DFT results

| Crystal | Space group | System | Functional | Remark | Result |
|---|---|---|---|---|---|
| Sn2In3RhSr3 | P-62m | - | HISS | - | density of states within about 0.2 eV of the Fermi level 0.565 states/eV per atom |
| Ga2Pt4HfY | P-6m2 | (11-20)-oriented surface, 6.4 Å thick film | PBEsol | - | work function 4.25 eV |
| Sn3Ti2Se10 | P-1 | - | r²SCAN+D3(BJ) | - | density of states within about 0.4 eV of the Fermi level 0.247 states/eV per atom |
| In2Se | P63/mmc | neutral Se vacancy, 24-atom cell | HSE06 | - | density of states within about 0.4 eV of the Fermi level 0.289 states/eV per atom |
| In3Sc2YTe6 | C2/m | - | HSE06 | doubtful: so small a gap may close between the k-points | calculated band gap 0.05 eV |
| ZnLaGe2 | Cmcm | - | PBEsol | - | density of states within about 0.2 eV of the Fermi level 0.355 states/eV per atom |
| Nb2MoSe4Te2 | P3m1 | Ta substituting for Nb (site 2 of 2), 25% Ta | r²SCAN+rVV10 | - | density of states within about 0.4 eV of the Fermi level 0.633 states/eV per atom |
| Ti3TaRu2 | P4/mmm | - | PBEsol | - | volume 15.0 Å³ per atom |
| Sn3SiGe | Imm2 | - | N12 | doubtful: it includes the strain energy of another functional's geometry | formation energy 0.10 eV per atom |
| BiGaCsH | P3m1 | (11-20)-oriented surface, 11.3 Å thick film | LDA | - | electron affinity 2.75 eV |
| HfNi6Ge4 | P-6m2 | gold-on-nickel substitution (11-fold site), substituted fraction x = 1/18 | PBEsol | - | substitution energy 1.19 eV |
| Al7Ga6Sr2Si | P1 | middle dopant–dopant configuration | HSE12s | - | density of states within about 0.4 eV of the Fermi level 0.233 states/eV per atom |